At the HSE06 on r²SCAN geometries level, the 60 In atoms in amorphous indium gallium zinc oxide with an atomic ratio of In:Ga:Zn = 10:1:1 (quenched structure 7, no defects) (remark: such values missed their lab check, which had only other elements; a learned potential made the glass) shows a mean size of the quadrupole coupling C_Q of ¹¹⁵In (over all) of 225 MHz, a mean size of the quadrupole coupling C_Q of ¹¹⁵In (over the 31 bonded to 5 O) of 229 MHz and a mean size of the quadrupole coupling C_Q of ¹¹⁵In (over the 29 bonded to 6 O) of 220 MHz.